crystal	space group	system	functional	formation energy with the Fermi level at midgap [eV]
BaLa2ZnO5	I4/mcm	Eu on La's site, in the growth that favours it most	r²SCAN with HSE06 band edges	0.12